PBE+D3(BJ) run on rock-salt CaSe (space group Fm-3m), As atom occupying a Se lattice site, 1-in-16 replacement (remark: doubtful: the moment doesn't fit the electron count, so bands are partly filled on this k-mesh) finished: total spin magnetic moment of the cell = 0.863 μB, largest single-site spin moment (m_max) = 0.580 μB
PBE run on ScInN2 (space group Amm2), neutral missing In atom (site 2 of 3), 24 atoms/cell (remark: doubtful: the moment doesn't fit the electron count, so bands are partly filled on this k-mesh) finished: total spin magnetic moment of the cell = 0.736 μB, largest single-site spin moment (m_max) = 0.103 μB
r2SCAN run on ZnNi3O4 (space group R-3m), Al atom occupying a Ni lattice site, 1-in-12 replacement (remark: doubtful: the moment doesn't fit the electron count, so bands are partly filled on this k-mesh) finished: total spin magnetic moment of the cell = 1.462 μB, largest single-site spin moment (m_max) = 1.555 μB
PBEsol run on HfSiC2 (space group R3m), La substituting for Hf, 1 in 7 finished: total spin magnetic moment of the cell = 1 μB, largest single-site spin moment (m_max) = 0.304 μB
LDA+U run on Li2TaNbO6 (space group R3), Hf substituting for Ta, 1 in 4 finished: total spin magnetic moment of the cell = 0.986 μB, largest single-site spin moment (m_max) = 0.108 μB
PBEsol run on zinc-blende CdSe, neutral missing Cd atom, 32 atoms/cell (remark: doubtful: the moment doesn't fit the electron count, so bands are partly filled on this k-mesh) finished: total spin magnetic moment of the cell = 0.695 μB, largest single-site spin moment (m_max) = 0.087 μB
PBE run on BiSi2NbO8 (space group I-4m2), P atom occupying an O lattice site (2-fold site), 1-in-24 replacement finished: total spin magnetic moment of the cell = 1 μB, largest single-site spin moment (m_max) = 0.469 μB
PBE run on B1 AlN, neutral missing N atom, 32 atoms/cell finished: total spin magnetic moment of the cell = 1 μB, largest single-site spin moment (m_max) = 0.032 μB